{"formula": "InGaZnO4", "sg": "P2/m", "case": "vacancy of O next to interstitial H, Ga and Zn ordered in rows, charge +1, on the O site with 2 Ga at 1.88 to 2.15 Å and 2 Zn at 1.97 Å", "xc": "r2SCAN", "net atomic charge from Bader analysis for one Ga atom 1.8 Å from the center of the defect [e]": 1.80, "⟨q_Bader⟩ over 2 Zn atoms at 2.0 Å from the defect centre [e]": 1.27, "net atomic charge from Bader analysis for one Ga atom 2.5 Å from the center of the defect [e]": 1.88, "net atomic charge from Bader analysis for one O atom 2.5 Å from the center of the defect [e]": -1.29, "⟨q_Bader⟩ over 2 O atoms at 2.7 Å from the defect centre [e]": -1.29, "net atomic charge from Bader analysis for one O atom 2.8 Å from the center of the defect [e]": -1.30}
{"formula": "Ru (30-31) surface", "sg": "P63/mmc", "case": "non-reconstructed, misoriented from (10-10), terraces capped by a narrowly spaced plane pair, energetically preferred edge termination at the PBEsol level, its lowest-coordination site being Ru with 8 nearest neighbors", "xc": "r2SCAN+rVV10 on rescaled PBEsol geometries", "remark": "not checked against measurements", "surface formation energy [J/m2]": 3.62}
{"formula": "bare α-Al2O3(0001)", "case": "ligand transfer O* + Hacac → O-H* + acac*, which hands acac to a top Al atom (originally bonded to 3 O), 1.37 nm² cell", "xc": "rev-vdW-DF2//r2SCAN+rVV10", "remark": "not checked against measurements", "binding energy of the reactant on the surface before reaction (negative if bound) [eV]": -1.85, "reaction energy ΔEr from the isolated reactants to the product [eV]": -2.83}
{"formula": "gas-phase ion-pair formation e⁻ + SnMe2Br2 → SnMe2Br⁺ + Br⁻ + e⁻", "xc": "B2GP-PLYP-D3(BJ)//ωB97X-D3(BJ)", "remark": "not checked against measurements", "thermodynamic threshold (T = 0 K) [eV]": 7.12}
{"formula": "β-Si3N4(0001) with 6.0 NH2 and 6.0 NH per nm²", "case": "band of the Mo-N stretch of N bonded to Mo and Si (mixed with the Si-N stretch of N bonded to Mo and Si; one mode per cell) at the reacting site after the step N-MoCl4* + NH3 → N-MoCl3(NH2)* + HCl (earlier: MoCl5 binds at N-H and loses Cl as HCl; one surface proton had also moved), 1.5 nm² cell", "xc": "r2SCAN+rVV10", "remark": "not checked against measurements; the product may have lower forms", "surface-normal component of the infrared intensity per cell [km/mol]": 260}
{"formula": "hole-induced peroxide defect (self-trapped holes, net charge +2) in amorphous In-Ga-Zn oxide of atomic ratio In:Ga:Zn = 2:1:1", "case": "arithmetic mean over sites at the VB maximum, EC − EF = 0, reference: pristine film", "xc": "DD-PBE0", "remark": "a learned potential made the glass; not checked against measurements, and a related check on crystals missed", "formation energy of the defect in the +2 charge state [eV]": 3.51}
{"formula": "m-ZrO2 (space group P21/c) with uncompensated oxygen vacancies at 1.56% of oxygen sites", "case": "in-plane lattice fixed to that of the (111)-oriented polar phase under +2% biaxial strain, own lowest-energy orientation, Zr32O63 supercell", "xc": "r2SCAN", "remark": "not checked against measurements", "⟨ε^S⟩, static relative permittivity": 21.7, "clamped static out-of-plane κ for a long axis about 55° and a 2-fold axis about 55° to the film normal, the normal lying in the obtuse angle": 22.5, "direction-averaged optical permittivity": 5.22, "lowest eigenvalue of the clamped static dielectric tensor": 18.0, "intermediate principal component of the static permittivity tensor (clamped)": 23.3, "largest principal low-frequency dielectric constant, clamped (fixed strain)": 23.9}
{"formula": "Pca2_1 HfO2 (100) slab in vacuum (6 cation layers)", "case": "P ∥ c, 2 HF(ads) per face, 25 Å² cell", "xc": "one-shot HSE06 on r2SCAN+rVV10 orbitals and geometries", "remark": "not checked against measurements", "surface formation energy (mean of both faces, relative to the crystal and free HF at 0 K) [J/m2]": -0.81, "energy with respect to the bulk monoclinic (P21/c) phase and isolated HF at 0 K [meV per cation]": -141.7, "E(parent bulk) − E(monoclinic P21/c bulk) [meV per cation]": 71.9, "reaction energy per HF taken up by the bare film (negative if exothermic) [eV]": -1.848}
{"formula": "α-cristobalite SiO2(101) with 4.9 single silanols per nm²", "case": "band of the Hf-O stretch of OH bonded to Hf (one mode per cell) at the reacting site after the step O-HfCl3* + H2O → O-HfCl2(OH)* + HCl (earlier: HfCl4 binds at O-H and loses Cl as HCl), 1.6 nm² cell", "xc": "rev-vdW-DF2", "remark": "such values missed their lab check in r2SCAN+rVV10; the product may have lower forms; less sure, as it couples to atoms that were held", "harm. freq. [cm-1]": 561}
{"formula": "*Mo(H2O)(NH2) → *Mo(NH2) + *H2O on β-Mo2N(001) (Mo/N-terminated)", "xc": "r2SCAN+rVV10//rev-vdW-DF2", "remark": "the same calculation in rev-vdW-DF2 missed its lab check; the saddle is mainly another motion than the bond's breaking", "intrinsic activation energy of the surface step, from the adsorbed reactant [eV]": 0.65}
{"formula": "oxygen vacancy in TiN(001)/a-HfO2/TiN(001) stack with 5.2 extra O atoms per nm²", "case": "amorphous HfO2 region, 4.2 Å away from the last atomic plane of the electrode at interface 1, bonded to 4×Hf, 8.6×10¹³ cm⁻²", "xc": "HSE06", "remark": "one site in one model; includes a wider rearrangement of the stack; not checked against measurements", "formation energy with the electron reservoir at the electrode Fermi level and O2 molecules as the atomic reservoir [eV]": 3.28, "scavenging reaction energy, this site's O to an inner N site of the electrode with the N pushed interface-ward or into the interface, negative if favorable [eV]": 3.94, "ΔE for O transfer from this site to the nearest interface (negative = exothermic) [eV]": 1.73}
{"formula": "indium tantalum selenide InTaSe2", "sg": "P-6m2", "case": "r2SCAN-relaxed structure", "xc": "r2SCAN with spin–orbit coupling + Boltzmann transport with a constant mean free path", "remark": "the same calculation in r2SCAN missed its lab check; the lattice has imaginary phonons at 295 K in one or more functionals; a component's sign depends on the scattering that is assumed", "initial slope dρ_H/dB of the ordinary Hall resistivity for B ∥ a at 295 K (negative if electron-like) [×10⁻¹⁰ m³/C]": 6.46, "ordinary weak-field Hall coefficient at 295 K with the field along the c axis (negative for electron-like carriers) [×10⁻¹⁰ m³/C]": 2.04, "orientation-averaged normal Hall coefficient at 295 K (low field, negative for n-type conduction) [×10⁻¹⁰ m³/C]": 4.99}
{"formula": "gaseous Ge(OH)(OtBu)", "case": "name: (tert-butoxo)(hydroxo)germanium", "xc": "ωB97M-V//ωB97X-D3(BJ)", "E(cation, optimized) − E(cation, neutral geometry) [eV]": -0.36}
{"formula": "reaction HCl* → Cl* + H* on Si-terminated tetragonal MoSi2(112) precovered with 4.8 Si per nm²", "case": "periodic surface cell of 1.24 square nanometres", "xc": "harmonic transition-state theory on RPBE//rev-vdW-DF2", "log₁₀ of the forward rate constant kf (s⁻¹) at 200 °C": 11.2, "log₁₀ of the forward rate constant kf (s⁻¹) at 300 °C": 11.3, "log₁₀ of the forward rate constant kf (s⁻¹) at 400 °C": 11.3, "log10 γ at 300 °C, γ = reaction probability per gas-surface collision": -3.6}
{"formula": "Ni5 cluster on W(110)", "case": "unreacted on the surface", "xc": "r2SCAN+rVV10", "remark": "this method missed its lab check", "energy of the heaped or upright form less the flat-lying form [eV]": 1.27}
{"formula": "amorphous indium gallium zinc oxide (In:Ga:Zn = 2:1:3 in atomic ratio) with interstitial hydrogen", "case": "charge state -1, H bonded to Ga (1.61 Å) and In (2.07 Å), closest O 2.63 Å away from H", "xc": "r2SCAN", "remark": "a learned potential made the glass; this method's wavenumbers just missed their lab check", "wavenumber of the stiffest harmonic H mode [cm-1]": 1702, "net atomic charge of H from Bader analysis [e]": -0.42}